Sc4N2Te3 (Pnma), -1.5% uniaxial strain along [100] by r²SCAN -> E_strained − E_unstrained 1.426 meV/atom, uniaxial stress (+ tensile, − compressive) -1.343 GPa
CaNaAuGeS4 (C2), (010)-plane biaxial strain: -4.5%, cell clamped out of plane by r²SCAN (remark: doubtful: two programs disagree under PBEsol) -> E_strained − E_unstrained 34.05 meV/atom
K2TaBr6 (Fm-3m), +1.5% biaxial strain in the (001) plane by PET-MAD-S 1.6 (machine-learned potential) -> E_strained − E_unstrained 0.710 meV/atom, direction-averaged in-plane stress σip (positive for tension) 0.236 GPa
bixbyite In2O3 (Ia-3), +0.75% biaxial strain in the (111) plane by PBEsol -> E_strained − E_unstrained 1.008 meV/atom, direction-averaged in-plane stress σip (positive for tension) 1.781 GPa
Zn3N2 (Fmmm), -2.4% uniaxial strain along [001] by PET-MAD-S 1.6 (machine-learned potential) -> E_strained − E_unstrained 6.781 meV/atom, uniaxial stress (+ tensile, − compressive) -7.998 GPa
C15 ScNi2, uniaxial strain ε = +2% along [001] by PET-OMAD-S (machine-learned potential) -> E_strained − E_unstrained 2.258 meV/atom, uniaxial stress (+ tensile, − compressive) 2.751 GPa
lead iodide PbI2, two-dimensional structure, under an in-plane biaxial strain of +1% by PET-OMat-S (machine-learned potential) -> E_strained − E_unstrained 0.687 meV/atom, avg. in-plane σ2D (tension > 0) 0.172 N/m
SrPtPb (P213), +3% biaxial strain in the (001) plane by PET-OMAD-S (machine-learned potential) -> E_strained − E_unstrained 11.19 meV/atom, direction-averaged in-plane stress σip (positive for tension) 1.896 GPa
silver copper sulfide AgCuS (Cmcm), (001)-plane biaxial strain: -3%, cell clamped out of plane by PBEsol -> E_strained − E_unstrained 22.22 meV/atom, direction-averaged in-plane stress σip (positive for tension) -7.082 GPa
SC16 GaAs, uniaxial strain ε = -3% along [111] by PET-MAD-S 1.6 (machine-learned potential) -> E_strained − E_unstrained 7.048 meV/atom, uniaxial stress (+ tensile, − compressive) -3.601 GPa
AgCdHgBSe4 (I-4), +1% uniaxial strain along [100] by PET-OMAD-S (machine-learned potential) -> E_strained − E_unstrained 0.276 meV/atom, uniaxial stress (+ tensile, − compressive) 0.385 GPa
WRuIr2O8 (Cmm2), +2% uniaxial strain along [100] by PET-MAD-S 1.6 (machine-learned potential) -> E_strained − E_unstrained 5.400 meV/atom, uniaxial stress (+ tensile, − compressive) 7.642 GPa
hafnium zirconium tin sulfide HfZrSn2S8 (C2/m), (001) biaxial strain, ε = -2.4% by PBEsol -> E_strained − E_unstrained 8.827 meV/atom, direction-averaged in-plane stress σip (positive for tension) -2.566 GPa
sodium barium tantalum oxide NaBa4Ta3O12 (Im-3m), +3% [110]/[001] shear strain by MACE-MPA-0 (machine-learned potential) -> E_strained − E_unstrained 3.167 meV/atom, shear stress τ 2.294 GPa
orthorhombic Sb2O3 (Pccn), uniaxial strain ε = -0.75% along [001] by PET-MAD-S 1.6 (machine-learned potential) -> E_strained − E_unstrained 0.286 meV/atom, uniaxial stress (+ tensile, − compressive) -0.711 GPa
ordered GaP0.5As0.5 (Cm), (010) biaxial strain, ε = +2% by PET-OMat-S (machine-learned potential) -> E_strained − E_unstrained 7.936 meV/atom, direction-averaged in-plane stress σip (positive for tension) 2.799 GPa
MgCu2SiSe4 (Pmn21), +1.5% biaxial strain in the (010) plane by PBEsol -> E_strained − E_unstrained 3.066 meV/atom, direction-averaged in-plane stress σip (positive for tension) 1.569 GPa
AgCdGaTe2Se (Cc), (100)-plane biaxial strain: +3%, cell clamped out of plane by MACE-MPA-0 (machine-learned potential) -> E_strained − E_unstrained 14.87 meV/atom, direction-averaged in-plane stress σip (positive for tension) 2.378 GPa
tetragonal BaTiO3, uniaxial strain ε = -2.4% along [110] by CHGNet 0.3.0 (machine-learned potential) -> E_strained − E_unstrained 5.042 meV/atom, uniaxial stress (+ tensile, − compressive) -4.704 GPa
Ti4Mo3 (Cm), +1% biaxial strain in the (010) plane by EAM (force field) -> E_strained − E_unstrained 2.124 meV/atom, direction-averaged in-plane stress σip (positive for tension) 2.017 GPa
ordered Sn0.5Si6.5Pb (P-42m), (001) biaxial strain, ε = -2.4% by r²SCAN -> E_strained − E_unstrained 12.42 meV/atom, direction-averaged in-plane stress σip (positive for tension) -3.730 GPa
YLuO3 (Pnma), +3% biaxial strain in the (100) plane, other dimensions held by PBEsol -> E_strained − E_unstrained 22.85 meV/atom, direction-averaged in-plane stress σip (positive for tension) 9.002 GPa
intermetallic Fe2Pt7 (P-31m), uniaxial strain ε = +0.5% along [0001] by PBEsol -> E_strained − E_unstrained 0.363 meV/atom, uniaxial stress (+ tensile, − compressive) 1.466 GPa
intermetallic V2W2Mo3 (C2/m), (001) biaxial strain, ε = -1.5% by PBEsol -> E_strained − E_unstrained 10.29 meV/atom, direction-averaged in-plane stress σip (positive for tension) -7.483 GPa
Hg2Zn2S3Te (R3m), (11-20) biaxial strain, ε = +1% by PET-MAD-S 1.6 (machine-learned potential) -> E_strained − E_unstrained 1.539 meV/atom, direction-averaged in-plane stress σip (positive for tension) 0.959 GPa
Ac2O3 (P-3m1), -3% biaxial strain in the (0001) plane by PET-OMat-S (machine-learned potential) -> E_strained − E_unstrained 22.44 meV/atom, direction-averaged in-plane stress σip (positive for tension) -6.646 GPa
SrRuO3 (I4/mcm), -1.2% biaxial strain in the (100) plane by PBEsol (remark: doubtful) -> E_strained − E_unstrained 3.494 meV/atom, direction-averaged in-plane stress σip (positive for tension) -3.577 GPa
intermetallic CoNi3 (P-6m2), (0001) biaxial strain, ε = +1% by CHGNet 0.3.0 (machine-learned potential) -> E_strained − E_unstrained 2.168 meV/atom, direction-averaged in-plane stress σip (positive for tension) 3.094 GPa
Bi2WO6 (Aea2), -4.5% biaxial strain in the (001) plane by PBEsol -> E_strained − E_unstrained 35.15 meV/atom, direction-averaged in-plane stress σip (positive for tension) -9.669 GPa
HfSn2S2Se4 (Cm), uniaxial strain ε = +0.8% along [010] by rev-vdW-DF2 -> E_strained − E_unstrained 0.485 meV/atom, uniaxial stress (+ tensile, − compressive) 0.798 GPa
intermetallic VPd3 (Pm-3m), (001) biaxial strain, ε = -0.5% by MACE-MPA-0 (machine-learned potential) -> E_strained − E_unstrained 0.619 meV/atom, direction-averaged in-plane stress σip (positive for tension) -1.343 GPa
barium tin oxide Ba6SnO8 (Fm-3m), (001) biaxial strain, ε = +3% by PET-MAD-S 1.6 (machine-learned potential) -> E_strained − E_unstrained 15.84 meV/atom, direction-averaged in-plane stress σip (positive for tension) 3.816 GPa